Crystal & Symmetry & Case & Method & Remark & Result \\
\hline
SiMe3(NMe2) adsorbed on α-quartz SiO2(10-10) with 7.6 vicinal silanols per nm² & - & coverage 0.76 per nm², reacted: SiC5H16N (with H from the surface, unbound) & RPBE-D3//r2SCAN+rVV10 & the same calculation in r2SCAN+rVV10 missed its lab check; other products may be lower & reactive adsorption energy from the gas (negative if exothermic) -0.97 eV \\
bare Si0.5Ge0.5(100), with buckled dimers (p(2×2)) & - & Cl atom (bonded to Ta; Cl-Ta 2.31 Å; one of 3 alike) of intact adsorbed TaCl5, coverage 0.82 per nm² & r2SCAN ΔSCF on r2SCAN+rVV10 geometries & not checked against measurements; one random arrangement of the alloy; partly dissociated, with a bond stretched by over 18% & initial-state part of the Cl 2p3/2 shift (relative to Cl bonded to Ta in gaseous TaCl5, a mean over 5 such atoms) -0.04 eV \\
rhombohedral perovskite LaAlO3 & - & vanadium on the Al site & DFT-r2SCAN & - & unpaired electrons (charge +2) 0.0; unpaired electrons (charge +1) 1; unpaired electrons (charge 0) 2; unpaired electrons (charge -1) 3; local moment on the V atom (charge +1, in its PAW sphere) 0.93 μB; local moment on the V atom (charge 0, in its PAW sphere) 1.74 μB \\
gas-phase ion-pair formation e⁻ + SiCl(NMe2)2 → SiCl(NMe2)⁻ + NMe2⁺ (rearranged) + e⁻ & - & - & r2SCAN-D4//ωB97X-D3(BJ) & not checked against measurements & thermochemical threshold energy at 0 K 7.59 eV \\
fluorinated α-Al2O3(0001), with 10.2 F per nm² & - & reaction Al* + 3 F* + Hdmae(g) → Al vacancy + AlF2(dmae)(g) + HF(g) (dmae = 2-dimethylaminoethoxide) at a top Al atom (originally bonded to 3 F and 3 O), in a rebuilt form of the surface, 1.37 nm² cell & ωB97M-V//r2SCAN+rVV10 & r2SCAN+rVV10 missed its lab check on which materials etch; the surface has many rebuilt forms, and lower ones may exist & overall reaction energy per atom removed 3.76 eV \\
the gas-phase protolysis Rh(EtCp)(CO)2 + CH3OH → Rh(CH3O)(CO)2 + EtCpH & - & EtCpH: 1-ethylcyclopentadiene & transition-state theory with Eckart tunneling on r2SCAN-D4//ωB97X-D3(BJ) & the same calculation in ωB97M-V missed its lab check on rates & log10 of the rate constant in cm³ molecule⁻¹ s⁻¹ (100 °C, high-pressure limit) -30.9; log10 of the rate constant in cm³ molecule⁻¹ s⁻¹ (200 °C, high-pressure limit) -26.0; log10 of the rate constant in cm³ molecule⁻¹ s⁻¹ (300 °C, high-pressure limit) -22.8; log10 of the rate constant in cm³ molecule⁻¹ s⁻¹ (400 °C, high-pressure limit) -20.9 \\
interstitial Be in p-OSG (SiCOH), CH3/Si = 2/3 & - & q = 0, cell-to-cell mean & DD-PBE0 on r2SCAN geometries & not checked against measurements; the glass is a bond-switching model; a saddle is unconfirmed; a lower path may be missing & barrier to migrate 10 Å from its lowest site 3.03 eV \\
initially bare anatase TiO2(001) surface at an adsorbed HF coverage of 1.6 nm⁻² & - & lateral cell area of 1.28 nm² & r2SCAN+rVV10 & a rebuilt layer, which a real surface needn't reach; the starting surface has a lower form & mean Bader charge before the modification (surface O bonded to 1 H of the added atoms) -1.10 e; mean Bader charge after the modification (surface O bonded to 1 H of the added atoms) -1.13 e; mean length of the intact back bonds to Ti before the modification (surface O bonded to 1 H of the added atoms) 1.742 Å; mean length of the intact back bonds to Ti after the modification (surface O bonded to 1 H of the added atoms) 1.759 Å \\
CNH2* → NH2* + C* on Al/Co-terminated CoAl(110) & - & - & harmonic transition-state theory on r2SCAN+rVV10//rev-vdW-DF2 & the same calculation in rev-vdW-DF2 missed its lab check on barriers; the slab's lower magnetic state isn't used & log10 of the backward rate constant in s⁻¹ (300 °C, per site at unit coverages) -0.1 \\
a free-standing (001) film of 6 cation layers cut from monoclinic (P21/c) ZrO2 & - & 2×1 cell, bare, doped with 1 Y for Zr and 1 interstitial H per 54 Å² cell, dopants in the middle layers & one-shot HSE06 on r2SCAN+rVV10 orbitals and geometries & not checked against measurements; the k-mesh can miss a band edge & ionisation energy (face with the higher vacuum level) 8.88 eV; ionisation energy (face with the lower vacuum level) 8.84 eV; electron affinity (face with the higher vacuum level) 3.39 eV; electron affinity (face with the lower vacuum level) 3.35 eV; calculated band gap (counting any surface states) 5.49 eV \\
hexagonal La2O3 & - & H_i-Vac_O complex, charge -3, spin 1, on the O site with 4 La at a mean 2.39 Å, about C3v symmetry, nucleus: O with 4 La at 2.30 to 2.50 Å, 2.5 Å from the atom with the most spin, mean of 3 alike & DFT-HSE06 & not fully relaxed & isotropic ¹⁷O hyperfine coupling a -1.70 MHz; axial ¹⁷O hyperfine coupling b (A∥ = a + 2b) -1.45 MHz; quadrupole coupling eQVzz/h of ¹⁷O -1.39 MHz; field-gradient asymmetry η 0.72; net spin on the atom (in its Voronoi cell) 0.107 electrons; net s spin on the atom (in its PAW sphere) 0.001 electrons \\
monoclinic HfO2 & - & N_O-Ca_Hf complex, charge -2, spin 1/2, on the O site with 4 Hf at a mean 2.20 Å, about C1 symmetry, nucleus: N with 3 Hf at 2.14 to 2.19 Å and 1 Ca at 2.48 Å, part of the defect and with the most spin & DFT-HSE06 & - & principal ¹⁴N hyperfine value (smallest in size) -19.0 MHz; principal ¹⁴N hyperfine value (middle in size) -19.6 MHz; principal ¹⁴N hyperfine value (largest in size) 92.2 MHz; core-polarization part of the isotropic ¹⁴N hyperfine coupling -37.6 MHz \\
gaseous FeCp(CO)2 & - & name: dicarbonyl(cyclopentadienyl)iron & G0W0@ωB97X-D3(BJ)//ωB97X-D3(BJ) & not checked against measurements & binding energy of occupied level 19 (counted from the highest, with levels of like energy grouped) 18.3 eV; binding energy of occupied level 20 (counted from the highest, with levels of like energy grouped) 18.3 eV; binding energy of occupied level 21 (counted from the highest, with levels of like energy grouped) 18.4 eV; binding energy of occupied level 22 (counted from the highest, with levels of like energy grouped) 18.7 eV; binding energy of occupied level 23 (counted from the highest, with levels of like energy grouped) 22.9 eV; binding energy of occupied level 24 (counted from the highest, with levels of like energy grouped) 27.4 eV \\
O vacancy near the SiO2 interface on the polar faces of 4H-SiC (model 3) & - & 3.8 Å into the a-SiO2 from interface 1, (0001) Si face of 4H-SiC in contact with SiO2, bonded to 2 Si & DFT-HSE06 & one site in one model; the carrier is trapped on other atoms nearby; its rebonding leaves an atom further out short of a bond & net spin moment (charge state +1) 1 μB; shortest distance across the vacancy, Si-Si (charge state +1) 5.28 Å; largest Hirshfeld spin of one atom, on Si (charge state +1) 0.58 μB \\
the reaction SiH2Cl2* → SiH2Cl* + Cl* on Si-terminated IrSi(011) (axes b < a < c) precovered with 8.9 Cl per nm² & - & 1.57 nm² cell & harmonic transition-state theory on optB88-vdW//rev-vdW-DF2 & the same calculation in rev-vdW-DF2 missed its lab check on clean surfaces' barriers; the layer rearranges into a higher form than its reference, and a lower one may exist & log10 of the forward rate constant in s⁻¹ (200 °C) 0.9; log10 of the forward rate constant in s⁻¹ (300 °C) 2.6; log10 of the forward rate constant in s⁻¹ (400 °C) 3.9; log10 of the backward rate constant in s⁻¹ (300 °C, per site at unit coverages) 5.8; log10 of the reaction probability per collision from the gas (300 °C, if the layer doesn't block it) -9.9 \\
Ru & Fm-3m & fully relaxed (111)[11-2] shear deformation & DFT-PBEsol & past the first instability in r2SCAN & true shear stress (at 10.5% shear strain) 16.1 GPa; true shear stress (at 14% shear strain) 20.4 GPa; true shear stress (at 17.5% shear strain) 23.3 GPa; true shear stress (at 21% shear strain) 24.6 GPa; true shear stress (at 24.5% shear strain) 23.8 GPa \\
outward diffusion of S at the Pd(111) surface & - & 1.7 S atoms/nm², from its most stable site 2.15 to 4.3 Å deep to that up to 2.15 Å deep & r2SCAN+rVV10 + harmonic transition-state theory on rescaled rev-vdW-DF2 geometries and vibrations & not checked against measurements; the saddle leads to a state with a displaced host atom & log10 of the rate constant in s⁻¹ (200 °C) 5.0; log10 of the rate constant in s⁻¹ (300 °C) 6.5; log10 of the rate constant in s⁻¹ (400 °C) 7.5 \\
a-Ga-Zn-O (cation ratio Ga:Zn = 2:1) & - & O atom (neighbours Ga at 1.84 Å (which has 4 O), Ga at 1.87 Å (4 O), Ga at 1.95 Å (5 O)), defect-free quenched configuration #4, spectral broadening 1 eV, measured ZnO peak used as the energy calibration standard & LAK with a full core hole on r2SCAN geometries & not checked against measurements; a learned potential made the glass & peak cross-section of the O K-edge absorption (1st of 2 peaks) 1.15 Mb; peak cross-section of the O K-edge absorption (2nd of 2 peaks) 0.95 Mb \\
β-Si3N4 & - & Ir_Si center, charge 0, spin 1/2, about Cs symmetry, nucleus: Si with 4 N at 1.71 to 1.76 Å, 2.97 Å from the atom with the most spin, mean of 2 alike & DD-PBE0 on HSE06 geometries & - & net spin on the atom (in its Voronoi cell) 0.005 electrons \\
the reaction CH2NC* → CHNC* + H* on Al/Ru-terminated RuAl(110) & - & - & RPBE//rev-vdW-DF2 & not checked against measurements & reaction energy (each species adsorbed separately) 0.07 eV \\
amorphous mixed oxide of indium, gallium and zinc in the atomic proportions 5:1:3 & - & Zn atom (neighbours O at 2.03, 2.06, 2.08 and 2.13 Å; H at 1.68 Å; nearest metal In at 2.88 Å; 1.68 Å from the defect) at interstitial H (charge -1; as H on metal; nearest metals Zn at 1.7 Å, In at 1.9 Å, In at 2.7 Å, In at 3.3 Å and Ga at 3.3 Å) & HSE06 on r2SCAN geometries & such values missed their lab check; a learned potential made the glass; usually not the lowest form at this charge & quadrupole coupling C_Q of ⁶⁷Zn 16.8 MHz; field-gradient asymmetry η 0.59 \\
a-Ga-Zn-O (cation ratio Ga:Zn = 1:5) & - & O atom (bonded to 1 Ga and 2 Zn; 2.72 Å from the defect) at an O vacancy holding one H (charge -1; as H on metal; the missing O was bonded to 2 Ga and 1 Zn; nearest metals Ga at 1.4 Å, Ga at 1.6 Å, Zn at 1.7 Å, Zn at 3.2 Å and Zn at 3.3 Å) & HSE06 on r2SCAN geometries & such values missed their lab check; a learned potential made the glass; it may ionize in a larger cell; metals trap two of the electrons, and in HSE06 such forms are almost never as stable as charge +1; the sign means little, as η is near 1 & quadrupole coupling C_Q of ¹⁷O 4.55 MHz \\
beta-SiC & - & Cu_C center, q = +2, 1 unpaired spin, defect density 1e20 cm⁻³, without phonon-carrier scattering & HSE06 (partly with r2SCAN force constants) + T-matrix and Boltzmann transport & the same calculation in r2SCAN missed its lab check on dopants that give free carriers; leaves out scattering by the defect's spin or reorientation; rough, as its electronic state depends on the k-points & mean phonon-defect scattering rate from the mass change alone (2 THz) 0.25 ns⁻¹; mean phonon-defect scattering rate from the mass change alone (3 THz) 1.6 ns⁻¹; mean phonon-defect scattering rate from the mass change alone (4 THz) 7.1 ns⁻¹; mean phonon-defect scattering rate from the mass change alone (6 THz) 110 ns⁻¹; mean phonon-defect scattering rate from the mass change alone (8 THz) 120 ns⁻¹; mean phonon-defect scattering rate from the mass change alone (12 THz) 51 ns⁻¹ \\
Al(C2H5)2Cl/γ-TiAl(110) (Al-terminated) & - & - & detailed balance with unit sticking on rev-vdW-DF2 & this method missed its lab check on binding energies; some starts fell apart, so it may be short-lived & log10 of the desorption rate constant in s⁻¹ (200 °C) 2.7 \\
gas-phase dissociation Sc(NMe2)2(OH) → Sc(NMe2)2 + OH & - & - & PBE0-D3(BJ)//ωB97X-D3(BJ) & not checked against measurements & bond dissociation energy at 0 K 5.36 eV \\
amorphous mixed oxide of indium, gallium and zinc in the atomic proportions 2:1:3 & - & O atom (of a hydroxyl; neighbours Zn at 2.02 Å (which has 5 O), In at 2.17 Å (6 O), Zn at 2.18 Å (5 O); H at 0.981 Å; 0.98 Å from the defect) at interstitial H (charge +1; as a hydroxyl; nearest metals Zn at 2.4 Å, Ga at 2.4 Å, In at 2.4 Å, Zn at 2.6 Å and In at 2.7 Å) & HSE06 on r2SCAN geometries & such values missed their lab check; a learned potential made the glass; includes a lasting rearrangement of the glass & quadrupole coupling C_Q of ¹⁷O -4.71 MHz; field-gradient asymmetry η 0.76 \\
gaseous AlH(NEtMe2) & - & name: (ethyldimethylamine)hydridoaluminium & G0W0@ωB97X-D3(BJ)//ωB97X-D3(BJ) & not checked against measurements & binding energy of occupied level 14 (counted from the highest, with levels of like energy grouped) 22.1 eV; binding energy of occupied level 15 (counted from the highest, with levels of like energy grouped) 23.7 eV; binding energy of occupied level 16 (counted from the highest, with levels of like energy grouped) 24.9 eV; binding energy of occupied level 17 (counted from the highest, with levels of like energy grouped) 29.6 eV \\
dimer-reconstructed Si(100)-(2×1) surface with each dimer atom capped by one Br & - & etch step (*Si)2(*SiBr)SiBr + H(g) → (*Si)(*SiBr)SiHBr + *Si• (H• breaking the Si-Si back bond), lateral cell area of 1.18 nm² & transition-state theory on HSE06-D3(BJ)//r2SCAN+rVV10 with a ωB97M-V cluster correction & r2SCAN+rVV10 missed its lab check on barriers; semilocal DFT tends to lower or remove radicals' barriers; the saddle may be that of another motion & log10 of the rate of crossing the barrier in s⁻¹ (from the gas at 1 Torr, per free site, 25 °C) 3.4; log10 of the rate of crossing the barrier in s⁻¹ (from the gas at 1 Torr, per free site, 250 °C) 4.2; log10 of the rate of crossing the barrier in s⁻¹ (from the gas at 1 Torr, per free site, 600 °C) 4.6 \\
beta-Ga2O3 & C2/m & Pb on Ga's site, octahedral Ga site, charge +1, no free-carrier scattering, 1e20 defects/cm³, averaged over directions & HSE06 (partly with r2SCAN force constants) + T-matrix and Boltzmann transport & the same calculation in r2SCAN missed its lab check on dopants that give free carriers; the defect's scattering is probably a little low & lattice thermal conductivity at 200 K 19.0 W/(m K); lattice thermal conductivity at 400 K 9.65 W/(m K); lattice thermal conductivity at 600 K 6.65 W/(m K) \\
isolated Ta adatom on Au(111) under 1.5% biaxial tensile strain & - & - & r2SCAN+rVV10 & - & energy in the hcp hollow less that in the fcc hollow -0.042 eV \\
third transition state (TS3) in the aqueous H2O2 oxidation of the Ga-P bond of the Ga(OH)2(H2O)-PH2 cluster model of GaP & - & 4 further explicit waters, etchant at 1 mol/L, multistep oxidation; at this point: P-O forms, Ga-P breaks, O-O breaks and H transfer & ωB97M-V/SMD//B3LYP-D4 & probably too high, as this functional overestimates saddles with a long O-O bond & Ga-P Wiberg bond order (bond to the leaving group) 0.21; intrinsic atomic orbital charge on the central Ga 1.28 e; intrinsic atomic orbital charge on the leaving P 0.38 e \\
zincblende GaAs & F-43m & Vac_As-O_As complex, total magnetization (μB): 1 for q = -1, 0 for q = -2, metastable minimum for q = -1 & DD-r2SCAN & one charge is never the lowest (negative U); the same atoms are lower as another defect; one vibration describes it poorly; the carrier moves to other atoms on the way, and a lower barrier may exist; such barriers missed their lab check, and real ones can be far lower & Marcus capture barrier (hole capture at charge -2) 0.19 eV \\